Crystal	Symmetry	Case	Theory	Remark	Result
the aqueous cleavage of the Si-P bond of Si(OH)3-PH2 (a cluster model of phosphorus-doped silicon) by F⁻	-	3 further explicit waters, etchant at 1 mol/L, associative path	PBE0-D3(BJ)/SMD//B3LYP-D4	this method missed its lab check	Gibbs free energy barrier at 25 °C (largest rise from the reactants or any preceding minimum) 40.5 kJ mol⁻¹; lg(k/s⁻¹) per bond from Eyring theory at 25 °C and c(etchant) = 1 mol/L 5.7
amorphous oxide of Ga and Zn in the atomic ratio 2:1	-	Zn atom (bonded to 4 O; 2.93 Å from the defect) at an O vacancy holding one H (charge +1; as H on metal; the missing O was bonded to 3 Ga; nearest metals Ga at 1.7 Å, Ga at 2.1 Å, Ga at 3.0 Å, Ga at 3.0 Å and Zn at 3.1 Å)	LAK on r2SCAN geometries	such values missed their lab check; a learned potential made the glass	⁶⁷Zn quadrupolar coupling constant C_Q -32.8 MHz
alpha-aluminium oxide	R-3c	O-site C, net spin 1 μB at charge +3 and 0 μB at charge +2	DD-r2SCAN	it has rearranged away from the named sites	E(3+/2+) - E_VBM 3.48 eV; E_CBM - E(3+/2+) 6.67 eV
bare Si0.5Ge0.5(100)-p(2×2) with asymmetric dimers	-	one impact of a neutral 15 eV Ar atom, incident along the normal, aimed at a point 0.1 Å from the middle of the widest gap between the top atoms, on a line that passes 0.51 Å from Ge 2.9 Å below the top and 1.52 Å from Ge 4.3 Å below the top, slab at 0 K, depths below the host's highest atom, negative above it	r2SCAN molecular dynamics	one trajectory, not a mean	depth of the impinging particle after 48.7 fs of simulation time 1.28 angstrom; depth of the impinging particle after 63.6 fs of simulation time 1.41 angstrom; depth of the impinging particle after 91.8 fs of simulation time 1.04 angstrom; depth of the impinging particle after 121.5 fs of simulation time 0.13 angstrom; depth of the impinging particle after 161 fs of simulation time -1.58 angstrom; depth of the impinging particle after 186.6 fs of simulation time -2.75 angstrom
gallium(III) arsenide	F-43m	Cu_i at the Ga core of the full 60° dislocation, Burgers vector 1/2⟨110⟩, line along ⟨110⟩, glide plane (111), core structure: glide set, with a 5/7 ring and a single period, one defect per 16.0 Å of line	HSE06 on r2SCAN geometries	not checked against measurements; includes the potential of a charged line, which depends on the cell	(+1/0) transition level above the bulk valence band maximum for the defect at the dislocation core 0.57 eV; (0/-1) transition level above the bulk valence band maximum for the defect at the dislocation core 0.61 eV
sublimation Zr2(C8H20N2Si)4(s) → Zr2(C8H20N2Si)4(g) (C8H20N2Si has SMILES CC(C)[N-][Si](C)(C)[N-]C(C)C)	-	molecular crystal, space group P21/c, 4 formula units per primitive cell	r2SCAN-D4//rev-vdW-DF2	the same calculation in rev-vdW-DF2 missed its lab check on differences between like compounds	ΔE_sub (static, no vibrations) 160.2 kJ mol⁻¹; molar enthalpy of sublimation at T = 298 K, taken as the electronic sublimation energy minus 2RT 155.3 kJ mol⁻¹; van der Waals (D4) contribution to the static-lattice sublimation energy 128.9 kJ mol⁻¹
parallel bilayer of CdI2 sliding from AbC AbC to AbC BcA stacking	-	sites lettered from the bottom, anions in capitals	DFT-LDA	not checked against measurements; the LDA lacks long-range dispersion	AbC AbC stacking interlayer binding energy 8.03 meV/Å²
gaseous Co(tBu-dad)2⁺	-	triplet, cation of: bis(1,4-di-tert-butyl-1,4-diazabutadiene)cobalt	ωB97X-D3(BJ)	-	q_Hirshfeld(Co) 0.32 e; least positive Hirshfeld charge on one 1,4-di-tert-butyl-1,4-diazabutadiene ligand 0.07 e; most positive Hirshfeld charge on one 1,4-di-tert-butyl-1,4-diazabutadiene ligand 0.62 e; unpaired spin population on cobalt from Hirshfeld analysis 2.53; lowest Hirshfeld spin population on one 1,4-di-tert-butyl-1,4-diazabutadiene ligand -0.64; highest Hirshfeld spin population on one 1,4-di-tert-butyl-1,4-diazabutadiene ligand 0.12
a 5-atom Zn cluster on bare rutile TiO2(110)	-	lowest form found, unreacted with the surface	DFT (PBEsol)	the same calculation in r2SCAN+rVV10 missed its lab check; depends on the slab's thickness	island binding energy per atom with respect to well-separated adatoms (> 0 if bound) 0.65 eV; dissociation energy for loss of one atom as an isolated adatom 0.43 eV; E_f/atom, referenced to the bulk metal 0.68 eV; binding energy per atom relative to free atoms (positive = bound) 0.90 eV; dissociation energy into adsorbed 3-atom and 2-atom clusters 0.06 eV
bare Ni(111)	-	ordered monolayer of the phosphonic acid C12H27O3P (R-PO(OH)2 → RPO3H* + ½ H2, R = dodecyl)	r2SCAN+rVV10 on rev-vdW-DF2 geometries	not checked against measurements; a small difference, which magnifies errors	differential reaction energy per molecule from 3.21 to 3.85 molecules/nm² (negative = favorable) -2.7 eV; differential reaction energy per molecule from 3.85 to 4.81 molecules/nm² (negative = favorable) -3.0 eV
rutile stannic oxide	P42/mnm	Sn-site Cd, net spin 1 μB at charge -1 and 0 μB at charge -2	r2SCAN meta-GGA	such energies were too low in their lab check	classical (Franck-Condon) emission energy for radiative electron capture at charge -1 0.36 eV; vertical optical ionization energy, electron to the conduction band, initial charge state -2 1.45 eV; vertical emission energy for radiative hole capture at charge state -2 0.33 eV; vertical photoionisation energy for hole release from charge state -1 1.41 eV
a-InGaZnO (In:Ga:Zn = 3:2:1)	-	O atom (neighbours Ga at 1.88 Å (which has 4 O), Ga at 2.02 Å (5 O), In at 2.29 Å (5 O), In at 2.39 Å (6 O)), defect-free, quenched sample 4, 1 eV broadening, energy scale calibrated to ZnO's measured peak	r2SCAN with half a core hole	such values missed their lab check; a learned potential made the glass	E_onset (O K-edge, σ = 0.25 Mb) 531.92 eV; E_centroid (O K-edge XAS, 528–548 eV) 538.76 eV; O K-edge XANES peak energy (peak 1 of 4) 534.2 eV; absorption peak position E_peak at the O K edge (peak 2 of 4) 536.2 eV; O K-edge absorption peak energy (3rd of 4 peaks) 539.5 eV; energy position of peak 4 of 4 in the O K-edge X-ray absorption near-edge structure 542.6 eV
CH3CH2CH3* → CH3CHCH3* + H* on W(110)	-	-	harmonic transition-state theory on r2SCAN+rVV10//rev-vdW-DF2	the same calculation in rev-vdW-DF2 missed its lab check on barriers	log₁₀ of the forward rate constant kf (s⁻¹) at 200 °C 7.4; log₁₀ of the forward rate constant kf (s⁻¹) at 300 °C 8.3; log₁₀ of the forward rate constant kf (s⁻¹) at 400 °C 8.9; common logarithm of the rate constant of the back reaction in s⁻¹ per site, at 300 °C and unit coverages 2.9; log10 of the fraction of gas-phase collisions with the surface that lead to reaction at 300 °C -3.0
Cl on O's site in amorphous InGaZnO4 of low density (5.53 g/cm³)	-	at an O site originally bonded to Ga at 1.87 Å, In at 2.11 Å, In at 2.24 Å, In at 2.42 Å	HSE06 hybrid DFT	a learned potential made the glass; not checked against measurements; one site in one model; includes a lasting rearrangement of the glass	Fermi level, counted upwards from the conduction band minimum, at which the ion takes two electrons and parts into a neutral O vacancy and a distant ion (charge +1) 0.24 eV
atomic H adsorbed on Al/Sc-terminated Al3Sc(111) precovered with 8.6 CH3 per nm²	-	1.16 nm² cell	rev-vdW-DF2	-	adsorbate net charge from Bader charge analysis -0.77 e; change in work function due to adsorption 0.05 eV; maximum harmonic vibrational wavenumber of the adsorbate 1344 1/cm
4H-SiC (P63mc) with Ti on 2.78% of the Si sites (1.3×10²¹ cm⁻³)	-	periodic array of neutral dopants, site beside 4 C (quasi-cubic), at the undoped r2SCAN lattice, site symmetry 3m, no spin-orbit coupling	r2SCAN meta-GGA	not checked against measurements; another form is close in energy, and other methods may prefer it	avg. energy of the Ti d level in the CB (vs. VBM) 3.12 eV; minimum energy E_min of the Ti d-derived band in the CB (vs. VBM) 2.52 eV; Ti d-level top in the CB (relative to VBM) 5.08 eV; occupancy of the Ti d level in the conduction band 0.0 %; proportion of the titanium d level in the conduction band residing on titanium 57 %